r2SCAN+rVV10 run on atomic H adsorbate on a bare amorphous HfO2 slab, adsorbate loading of 0.84 per nm² (remark: one small patch, and a learned potential made the glass) finished: length of the shortest adsorbate-to-surface H-O bond = 0.96 Å